Simulation summary

At the DFT-PBEsol level, the band of the Si-O stretch of OH bonded to Si (mixed with the motion of the slab's own bonds; the lower in wavenumber of 2 such; 2 modes per cell) at the reacting site after the step O-H* + SiMe3(NEt2) → O-SiMe2(NEt2)* + CH4 on α-cristobalite SiO2(101) surface with 4.9 single silanol groups per nm² (in-plane cell area of 1.6 nm²) (remark: such values missed their lab check in r2SCAN+rVV10; the product may have lower forms) shows an intensity-weighted centroid of the harmonic frequencies of 895 cm⁻¹.